With DFT (r2SCAN), we obtain for the (110) facet of magnesium lanthanum germanide (Mg3La4Ge) (space group No. 123) (13.9 Å thick) a D(E) averaged from about 0.2 eV below to about 0.2 eV above E_F of 0.872 states/eV per atom.